First-principles data

## the reaction CH3C(C)CC(CH)CH2* → CH2C(C)CC(CH)CH2* + H* on Ru(10-15)
harmonic transition-state theory on optB88-vdW//rev-vdW-DF2 results
remark: the same calculation in rev-vdW-DF2 missed its lab check on barriers
log10(k1/s⁻¹), forward step, T = 200 °C: 9.1
log10(k1/s⁻¹), forward step, T = 300 °C: 9.7
log10(k1/s⁻¹), forward step, T = 400 °C: 10.1
log10 of the backward rate constant in site⁻¹ s⁻¹ at 300 °C and unit coverages: 6.0

## conversion of the ring species cyclo[CH₂CH₂CH₂CH₂CH]* to cyclo[CH₂CH₂CH₂CHCH]* with release of H* onto Rh(211)
harmonic transition-state theory on RPBE//rev-vdW-DF2 results
log10(k1/s⁻¹), forward step, T = 200 °C: 12.8
log10(k1/s⁻¹), forward step, T = 300 °C: 12.8
log10(k1/s⁻¹), forward step, T = 400 °C: 12.9
log10 of the backward rate constant in site⁻¹ s⁻¹ at 300 °C and unit coverages: 7.8